Computed values

crystal & space group & method & computed band gap [eV] & measured \\
\hline
orthorhombic dicalcium silicide & - & HSE06 & 0.74 & band gap 0.9 eV (298 K, from conductivity slope or optical absorption edge, not stated which) \\
La3Cu2 & #148 & r2SCAN & 0.00 & - \\
fergusonite lutetium niobate & #15 & G0W0 with spin-orbit coupling & 5.69 & - \\
SnGeO4 & P3121 & HSE06 & 4.27 & - \\
InGa7Sb8 & #216 & HSE06 & 0.62 & - \\
Mg3CdO4 & Pm-3m & HSE06 & 2.73 & - \\
PtSbTe & #198 & r2SCAN & 0.00 & - \\
LiLa3Se4 & #221 & PBEsol & 0.00 & - \\